Computed values

[HSE06] zinc-blende gallium(III) arsenide, temperature: 300: BTE-calculated κ_latt in the direction of easiest heat flow at room temperature (DFT-HSE06) = 45.07 W/mK, directionally averaged lattice thermal conductivity κ_L of the isotopically pure crystal at room temperature from the HSE06 phonon BTE = 46.11 W/mK, 4ph share of the total scattering rate of heat-carrying phonons at room temperature (HSE06 phonon BTE) = 10.0 %, MFP below which phonons contribute 50% of κ_lat at room temperature (HSE06, BTE) = 214.3 nm, phonon thermal conductivity along a at room temperature from the BTE with HSE06 force constants = 45.07 W/mK, κ_L along b at room temperature (BTE, HSE06) = 45.07 W/mK; vs observed: thermal conductivity 0.46 W/(cm K) (300 K)
[r2SCAN+rVV10] LiGaGe2Si5As2 (P3m1): shear elastic modulus = 37 GPa, modulus of elasticity in tension = 94 GPa
[r²SCAN] FeCo2Ni3 (#65): density = 8.95 g/cm^3, E_compound − E_competing phases = 27 meV/atom, cohesive energy of the solid = 4.75 eV atom⁻¹, density of states at the Fermi energy = 0.69 per eV per atom
[HSE06] Cs2Ni3HfTe6 (R-3m): calculated direct band gap = 1.09 eV, calculated band gap with SOC = 0.58 eV
[r²SCAN] (221)-oriented YHf3C4 surface (#221): surface energy = 2.05 J m-2
[r2SCAN+rVV10] SrThP2 (#166): density = 5.77 g/cm^3, cohesive energy of the solid = 5.47 eV atom⁻¹
[HSE06] MgIn2GeP4 (#82): calculated direct band gap = 1.66 eV, calculated band gap with SOC = 1.63 eV, density = 3.94 g/cm^3, E_compound − E_competing phases = 18 meV/atom
[r2SCAN+rVV10] Ba2ZnSbO6 (#225): magnetic moment per atom = 0.10 Bohr magnetons per atom
[r2SCAN+U] Rb5Cu5O8(O2)2 (C2/m): magnetic moment per atom = 0.00 Bohr magnetons per atom
[r2SCAN+D4] niobium monohydride (NbH) (#166), (0001) surface plane: vacuum work function = 4.11 eV
[r²SCAN] (113)-oriented Sc3Al8Ge surface (#47): surface energy = 1.13 J m-2
[r²SCAN] Mg2IrAg (#123): volume per atom = 16.3 Å³ per atom
[HSE06] ZnGa2GeN4 (#31): minimum direct CB1–CB2 splitting near the CBM (HSE06, up to 5 eV) = 2.46 eV
[r²SCAN] Ti4GeB4N (#187): formation enthalpy = -1.13 eV atom⁻¹
[r²SCAN] ordered Ba0.5Sr0.5B2C2 (#97): magnetic moment per atom = 0.00 Bohr magnetons per atom
[r2SCAN+U+rVV10] molybdenum oxytrifluoride (MoOF3) (#8): density = 4.52 g/cm^3, E_compound − E_competing phases = 2 meV/atom